Computed values

r2SCAN run on Y2MgCu2 (P4/mbm), (101) surface finished: surface energy = 1.23 J m⁻²
r2SCAN+rVV10 run on Li2CdSnTe4 (I-4), (103) surface plane finished: surface energy = 0.46 J m⁻²
r2SCAN run on Sc2Zr5O13 (R3), (0001) surface finished: surface energy = 1.08 J m⁻²
r2SCAN+D4 run on ZrNb2Te6 (P-31m), (0001) surface plane finished: surface energy = 0.16 J m⁻²
r2SCAN+rVV10 run on YZrRu2 (P4/mmm), (112) surface plane finished: surface energy = 2.34 J m⁻²
r2SCAN run on Y16AgZn7S32 (P-43m), (111) surface plane finished: surface energy = 0.72 J m⁻²
r2SCAN+rVV10 run on Li3Sb17S27 (P1), (001) surface plane finished: surface energy = 0.26 J m⁻²
r2SCAN run on indium arsenate (Cmcm), (112) surface plane finished: surface energy = 0.69 J m⁻²
r2SCAN run on Sc3CuAl3Si2 (P-62m), (10-10) surface plane finished: surface energy = 1.38 J m⁻²
r2SCAN run on Zr2RhAu3 (P4/mmm), (001) surface finished: surface energy = 1.06 J m⁻²
r2SCAN run on GaSi3C3N (Pm), (001) surface (remark: may be polar) finished: surface energy = 2.46 J m⁻²
r2SCAN run on D019 Ni3Sn, (0001) surface plane, non-spin-polarized finished: surface energy = 1.56 J m⁻²
r2SCAN run on MoBe (Cmcm), (010) surface plane finished: surface energy = 3.00 J m⁻²
r2SCAN run on LiSc2GaO (P4/mmm), (102) surface plane finished: surface energy = 1.62 J m⁻²
r2SCAN run on scheelite-type CaMoO4 (I41/a), (114) surface finished: surface energy = 0.65 J m⁻²
r2SCAN+rVV10 run on Nb2Te2S (P21/m), (10-1) surface plane finished: surface energy = 0.15 J m⁻²
r2SCAN run on cubic Laves phase LaMg2, (311) surface plane finished: surface energy = 0.87 J m⁻²
PBEsol run on Sc5Pd2Ga5 (Immm), (114) surface plane finished: surface energy = 1.44 J m⁻²
r2SCAN run on PbB2Se4 (P21/c), (001) surface plane finished: surface energy = 0.21 J m⁻²
r2SCAN run on Nb3Ni3Ga2 (Cmcm), (011) surface plane, non-spin-polarized finished: surface energy = 2.25 J m⁻²
r2SCAN+rVV10 run on potassium tritelluride (Pnma), (211) surface plane finished: surface energy = 0.31 J m⁻²
r2SCAN run on Cr (Pm-3n), (111) surface, no spin finished: surface energy = 3.93 J m⁻² [experimental value: Cr (bcc, Im-3m): mean surface energy 2.2 J/m²]
r2SCAN+rVV10 run on stannite Cu2HgSiTe4 (I-42m), (102) surface plane finished: surface energy = 0.48 J m⁻²
r2SCAN run on Mg3Al4Mo(HPO4)4(PO4)4·8H2O (P1), (100) surface plane (remark: may be polar) finished: surface energy = 0.69 J m⁻²
r2SCAN+rVV10 run on Hg3Cd8TcTe12 (P1), (101) surface plane finished: surface energy = 0.44 J m⁻²
r2SCAN run on Ag2ZnIn2S5 (C2), (100) surface plane finished: surface energy = 0.53 J m⁻²
r2SCAN run on Ag2HgSiSeS3 (Cm), (010) surface plane finished: surface energy = 0.34 J m⁻²
r2SCAN run on LiInSi2O6 (C2/c), (100) surface finished: surface energy = 1.18 J m⁻²
PBEsol run on B20 rhenium monosilicide, (111) surface plane finished: surface energy = 2.64 J m⁻²
r2SCAN run on CaNbO4 (P-1), (110) surface plane finished: surface energy = 0.63 J m⁻²
r2SCAN run on Sc3SnN2 (P63/mmc), (10-12) surface plane finished: surface energy = 1.48 J m⁻²
r2SCAN run on Hf5Sn2C3 (R-3m), (01-15) surface plane finished: surface energy = 1.95 J m⁻²